Computed values

According to HSE06, the (110) surface plane of MgRuCoSi (magnesium ruthenium cobalt silicide) [F-43m, cubic] (8.2 Å thick) has a density of states within about 0.2 eV of the Fermi level of 0.413 states/eV per atom.

According to HSE06, the (10-10) surface plane of CoAuCuSn3 intermetallic [P-3m1, trigonal] (3.5 Å thick) has a density of states within about 0.2 eV of the Fermi level of 0.401 states/eV per atom.

According to r2SCAN, the (10-11) surface of V3Mn2Al2 [R-3m] (7.0 Å film) (remark: doubtful) has a density of states within about 0.2 eV of the Fermi level of 0.575 states/eV per atom, a spin polarisation near the Fermi level of 13.21 % and a largest spin moment on one atom of 3.978 μB.

According to vdW-DF3-opt1, the (10-11) surface of Ta7Ir6 [R-3m] (13.4 Å film) has a density of states within about 0.2 eV of the Fermi level of 0.984 states/eV per atom.

At the HSE06 level, Ir3CuZn4 [I4/mmm] shows a density of states within about 0.2 eV of the Fermi level of 0.248 states/eV per atom.

According to r2SCAN, La3Pt3Ni [Imm2] has a density of states within about 0.2 eV of the Fermi level of 0.755 states/eV per atom.

At the PBEsol+SOC level, ErCuPb [P63mc] shows a density of states within about 0.2 eV of the Fermi level of 2.554 states/eV per atom, a largest spin moment on one atom of 2.375 μB and a largest orbital moment on one atom, in size of 3.260 μB.

According to HSE06, the (110) surface plane of IrRhZnSi (iridium rhodium zinc silicide) [F-43m, cubic] (6.3 Å thick) (remark: doubtful) has a density of states within about 0.2 eV of the Fermi level of 0.309 states/eV per atom.

At the r²SCAN+rVV10 level, Sn2Se3 (tin selenide) [P-3m1, trigonal] shows a density of states within about 0.2 eV of the Fermi level of 0.345 states/eV per atom.

According to r2SCAN, a (110) thin film of Pt4Pd5Zn4 intermetallic (~14 Å thick, indexed on the ordered crystal's axes, outermost Pt replaced by Ir) has a density of states within about 0.2 eV of the Fermi level of 0.594 states/eV per atom, a spin polarisation near the Fermi level of -21.36 % and a largest spin moment on one atom of 1.050 μB.

At the HSE06 level, ScPtAgIn [F-43m] shows a density of states within about 0.2 eV of the Fermi level of 0.404 states/eV per atom and a mean Fermi velocity of 7.049 10⁵ m/s.

According to HSE06, Ti3MoRh [Cmcm] has a density of states within about 0.2 eV of the Fermi level of 0.763 states/eV per atom.

According to PBEsol, a (010) film of Ni3AsS (about 13 Å thick (on the ordered crystal's own axes)) has a density of states within about 0.2 eV of the Fermi level of 0.734 states/eV per atom.

At the LDA level, Y3Au2Ge4 [C2/m] shows a density of states within about 0.2 eV of the Fermi level of 0.403 states/eV per atom.

According to r²SCAN+SOC, the (110) surface plane of LaPt3Al2 intermetallic [Cmcm, orthorhombic] (19.0 Å thick) has a density of states within about 0.2 eV of the Fermi level of 0.476 states/eV per atom.

At the LDA level, the (100) surface plane of Sr2In3Bi2 intermetallic [C2/m, monoclinic] (11.2 Å thick) shows a density of states within about 0.2 eV of the Fermi level of 0.470 states/eV per atom.

At the HISS level, Ca3Zn2Ge4 (calcium zinc germanide) [C2/m, monoclinic] shows a density of states within about 0.2 eV of the Fermi level of 0.136 states/eV per atom.

At the PBEsol level, the (001) surface of La2IrRhB2N2 [P-4m2] (15.0 Å film) shows a density of states within about 0.2 eV of the Fermi level of 0.262 states/eV per atom.

According to WC, the (010) surface plane of Fe2CoNi3 intermetallic [Cmmm, orthorhombic] (15.7 Å thick) has a density of states within about 0.2 eV of the Fermi level of 0.818 states/eV per atom, a spin polarisation near the Fermi level of -61.69 % and a largest spin moment on one atom of 3.076 μB.

According to r2SCAN, the (100) surface plane of Sc2CuGa2 intermetallic [P4/mbm, tetragonal] (9.7 Å thick) has a density of states within about 0.2 eV of the Fermi level of 0.720 states/eV per atom.

According to PBEsol, the (100) surface of CoZnSn [Ama2] (10.3 Å film) has a density of states within about 0.2 eV of the Fermi level of 0.690 states/eV per atom.

At the r2SCAN level, the (0001) surface plane of CrIr3 intermetallic [P63/mmc, hexagonal] (4.3 Å thick) shows a density of states within about 0.2 eV of the Fermi level of 1.149 states/eV per atom, a spin polarisation near the Fermi level of 27.43 % and a largest spin moment on one atom of 3.119 μB.

According to HSE06, the (10-10) surface of Ti5Ru [P63/mmc] (14.1 Å film) has a density of states within about 0.2 eV of the Fermi level of 0.944 states/eV per atom.

At the PBEsol level, a (100)-oriented RuLaAsO surface [P4/nmm, tetragonal] (6.1 Å thick) shows a density of states within about 0.2 eV of the Fermi level of 0.556 states/eV per atom.

According to r²SCAN+D3(BJ)-ATM, the (110) surface plane of Y3Cu2Al intermetallic [P4/mmm, tetragonal] (9.7 Å thick) has a density of states within about 0.2 eV of the Fermi level of 0.776 states/eV per atom.

At the HISS level, the (010) surface of TaW3Mo4 [Immm] (4.5 Å film) shows a density of states within about 0.2 eV of the Fermi level of 0.728 states/eV per atom.

According to HSE06, the (10-10) surface plane of Ca3PtGa3Sn2 intermetallic [P-62m, hexagonal] (6.2 Å thick) has a density of states within about 0.2 eV of the Fermi level of 0.582 states/eV per atom.

At the optB86b-vdW level, the (010) surface plane of VMoAs4 (vanadium molybdenum arsenide) [Cm, monoclinic] (9.8 Å thick) shows a density of states within about 0.2 eV of the Fermi level of 0.514 states/eV per atom.

According to LDA, WNi3 intermetallic [P63/mmc, hexagonal] has a density of states within about 0.2 eV of the Fermi level of 0.971 states/eV per atom.

According to MS-PBEl, ZrIrCoZn intermetallic [F-43m, cubic] has a density of states within about 0.2 eV of the Fermi level of 0.217 states/eV per atom and a mean Fermi velocity of 3.048 10⁵ m/s.

At the r2SCAN level, YPd2Si (yttrium palladium silicide) [P63/mmc, hexagonal] shows a density of states within about 0.2 eV of the Fermi level of 0.432 states/eV per atom.

According to r2SCAN, YHfSb (yttrium hafnium antimonide) [P4/nmm, tetragonal] has a density of states within about 0.2 eV of the Fermi level of 0.754 states/eV per atom.